Calculated properties

Compound, Case, Method, Remark, Impurity segregation energy at the most favourable site with respect to a substitutional lattice site in bulk RuAl (negative = exothermic) [eV]
Al at a Ru site of the [-111] Σ7 (321) symmetric tilt grain boundary in RuAl with the CsCl structure, one antisite atom per 1.00 nm², RPBE, not checked against measurements, -0.58